Simulation summary

GeSe3Tl2 (P-1, #2) by DD-r2SCANH => theoretical largest energy gap near the Fermi level 2.067 eV, theoretical occupied-unoccupied gap 2.067 eV [observed: band gap = 1.7 eV (triclinic)]